DFT results

monoclinic V2Hf2O7 [#12] | r2SCAN meta-GGA | average distance from the Hf site to its 5 nearest neighbors: 2.013 angstrom